Simulation summary

monoclinic ZrO2 (P21/c) alloyed with Ti at 12.5% of the metal sites, fully relaxed, single Zr28Ti4O64 SQS / HSE06 hybrid DFT / mean static dielectric constant at fixed strain 21.9 / minimum principal value of the static relative permittivity tensor at fixed strain 17.2 / middle eigenvalue of the static dielectric tensor at fixed strain 23.0 / maximum principal static dielectric constant, strain-clamped 25.5
anatase-type TiO2 with Hf occupying 1 of the Ti sites in 16 formula units, stress-free, space group P-4m2, the ideal anatase cell's axes a ≤ b, single domain at 0 K and fixed strain / r²SCAN+rVV10 with PBEsol's Born charges and ε∞ (remark: this method missed its lab check) / orientationally averaged static dielectric constant 50.1 / εa(0) 61.9 / static permittivity εb 61.9 / static dielectric tensor component εcc 26.4
3.12 cat.% La + 3.12 cat.% Y co-doped tetragonal ZrO2 (P42/nmc) with compensating O vacancies on 1.56% of O sites, fully relaxed, single Zr30LaYO63 SQS / DFT (PBEsol) (remark: the same calculation in r2SCAN+rVV10 missed its lab check) / mean static dielectric constant at fixed strain 50.0 / minimum principal value of the static relative permittivity tensor at fixed strain 22.6 / middle eigenvalue of the static dielectric tensor at fixed strain 56.9 / maximum principal static dielectric constant, strain-clamped 70.6
tetragonal P42/nmc HfO2 with Sc and Nb substituting 3.12% and 3.12% of the cations, respectively, fully relaxed, single Hf30ScNbO64 SQS / r²SCAN+rVV10 (remark: this method missed its lab check; functionals disagree widely) / mean static dielectric constant at fixed strain 79.1 / minimum principal value of the static relative permittivity tensor at fixed strain 17.3 / middle eigenvalue of the static dielectric tensor at fixed strain 109.2 / maximum principal static dielectric constant, strain-clamped 110.7
polar orthorhombic (Pca21) ZrO2 with Be on 3.12% of the cation sites and compensating vacancies on 1.56% of the O sites, (001) film at 0% biaxial strain, one quasi-random Zr31BeO63 cell / DFT (PBEsol) (remark: not checked against measurements) / mean static dielectric constant at fixed strain 27.3 / out-of-plane static dielectric constant at fixed strain 30.5 / mean electronic dielectric constant 5.41 / εaa(0) at fixed strain, a being the long axis 22.7 / κ along b (static, fixed strain) 28.8 / κ along the polar axis c (static, fixed strain) 30.5
Sc/Nb co-substituted HfO2 (monoclinic, P21/c) with cation fractions of 12.5% and 12.5%, respectively, fully relaxed, single Hf24Sc4Nb4O64 SQS / DFT-LDA / mean static dielectric constant at fixed strain 19.1 / minimum principal value of the static relative permittivity tensor at fixed strain 15.4 / middle eigenvalue of the static dielectric tensor at fixed strain 19.9 / maximum principal static dielectric constant, strain-clamped 22.0
anatase-type TiO2 containing 1 interstitial Li and 1 Ti-site Al for every 8 formula units, minimum-energy configuration among those examined, no residual stress, sp. gr. P222, anatase parent-cell axes (a ≤ b), monodomain at constant strain and 0 K / r²SCAN+rVV10 with PBEsol's Born charges and ε∞ (remark: this method missed its lab check) / orientationally averaged static dielectric constant 48.1 / εa(0) 56.0 / static permittivity εb 56.0 / static dielectric tensor component εcc 32.2
monoclinic Hf0.5Zr0.5O2 (P21/c) alloyed with Sn at 6.25% of the metal sites, epitaxially strained to the (001) plane of the polar phase at +2% biaxial strain, in its own lowest-energy orientation, single Hf15Zr15Sn2O64 SQS / DFT-LDA (remark: not checked against measurements) / mean static dielectric constant at fixed strain 18.2 / static relative permittivity perpendicular to the film, strain fixed, long and twofold axes in-plane 20.8 / mean electronic dielectric constant 5.10 / minimum principal value of the static relative permittivity tensor at fixed strain 15.3 / middle eigenvalue of the static dielectric tensor at fixed strain 18.5 / maximum principal static dielectric constant, strain-clamped 20.9
sub-stoichiometric tetragonal ZrO2 (P42/nmc) with 1.56% uncompensated vacancies on O sites, sharing the in-plane lattice of the polar phase's (111) film at -2% biaxial strain, in the orientation where its own energy is lowest, Zr32O63 computational cell / r²SCAN+rVV10 (remark: this method missed its lab check) / mean static dielectric constant at fixed strain 47.8 / clamped out-of-plane static dielectric constant, with the fourfold axis tilted about 55° from the normal 66.8 / minimum principal value of the static relative permittivity tensor at fixed strain 18.2 / middle eigenvalue of the static dielectric tensor at fixed strain 39.9 / maximum principal static dielectric constant, strain-clamped 85.4
vacancy-compensated Zn-doped Pca2₁ Hf0.5Zr0.5O2, Zn on 3.12% of cation sites and vacancies on 1.56% of O sites, (111) film, 0% biaxial strain, one Zr16Hf15ZnO63 SQS / r²SCAN+rVV10 (remark: not checked against measurements) / mean static dielectric constant at fixed strain 23.1 / out-of-plane static dielectric constant at fixed strain 23.2 / mean electronic dielectric constant 4.86 / εaa(0) at fixed strain, a being the long axis 19.9 / κ along b (static, fixed strain) 24.5 / κ along the polar axis c (static, fixed strain) 24.9
anatase TiO2 with 1 Sn for Ti in 8 formula units, (101) film at 0% biaxial strain, space group P-42m, the ideal anatase cell's axes, single domain at 0 K and fixed strain / DFT-LDA (remark: the same calculation in r2SCAN+rVV10 missed its lab check) / orientationally averaged static dielectric constant 40.6 / static out-of-plane permittivity 45.9 / εa(0) 49.4 / static permittivity εb 49.4 / static dielectric tensor component εcc 23.1
tetragonal (P42/nmc) phase of HfO2 doped with Sr on 3.12% of cation sites, with 1.56% of the O sites vacant for charge compensation, epitaxially strained to the (111) plane of the polar phase at +2% biaxial strain, in its own lowest-energy orientation, single Hf31SrO63 SQS / r2SCAN meta-GGA (remark: the same calculation in r2SCAN+rVV10 missed its lab check; the tetragonal cell is distorted, and is tetragonal only on average) / mean static dielectric constant at fixed strain 32.8 / clamped out-of-plane static dielectric constant, with the fourfold axis tilted about 55° from the normal 31.8 / minimum principal value of the static relative permittivity tensor at fixed strain 19.5 / middle eigenvalue of the static dielectric tensor at fixed strain 30.5 / maximum principal static dielectric constant, strain-clamped 48.4
SrTiO3 (perovskite, 4 f.u. cell, 1 La in place of Sr, 1 Al in place of Ti), lowest arrangement found, (111) film at 0% biaxial strain, space group P1, pseudocubic axes a ≤ b ≤ c, single domain at 0 K and fixed strain / DFT (PBEsol) (remark: the same calculation in r2SCAN+rVV10 missed its lab check; functionals disagree on how polar it is; for one orientation of the dopants; the cell is polar, so this may be a frozen ferroelectric's response; omits the quantum motion that keeps real SrTiO3 non-polar) / orientationally averaged static dielectric constant 114 / static out-of-plane permittivity 101 / εa(0) 107 / static permittivity εb 168 / static dielectric tensor component εcc 66.0
tetragonal (P42/nmc) Hf0.5Zr0.5O2 with In on 12.5% of the cation sites and Ta on 12.5% of the cation sites, stress-free, one quasi-random Hf12Zr12In4Ta4O64 cell / DFT-LDA (remark: the same calculation in r2SCAN+rVV10 missed its lab check; the tetragonal cell is distorted, and is tetragonal only on average; linear only in small fields) / mean static dielectric constant at fixed strain 46.9 / minimum principal value of the static relative permittivity tensor at fixed strain 19.6 / middle eigenvalue of the static dielectric tensor at fixed strain 55.1 / maximum principal static dielectric constant, strain-clamped 66.0
anatase-type TiO2 with Hf occupying 1 of the Ti sites in 8 formula units, (101) film at +2% biaxial strain, space group P1, the ideal anatase cell's axes, single domain at 0 K and fixed strain / r²SCAN+rVV10 with PBEsol's Born charges and ε∞ (remark: this method missed its lab check; the cell is polar, so this may be a frozen ferroelectric's response) / orientationally averaged static dielectric constant 62.2 / static out-of-plane permittivity 51.8 / εa(0) 58.5 / static permittivity εb 98.6 / static dielectric tensor component εcc 29.4
vacancy-compensated Ga-doped Pca2₁ Hf0.5Zr0.5O2, Ga on 6.25% of cation sites and vacancies on 1.56% of O sites, fully relaxed, single Hf15Zr15Ga2O63 SQS / HSE06 hybrid DFT / mean static dielectric constant at fixed strain 24.3 / εaa(0) at fixed strain, a being the long axis 19.8 / κ along b (static, fixed strain) 25.3 / κ along the polar axis c (static, fixed strain) 27.8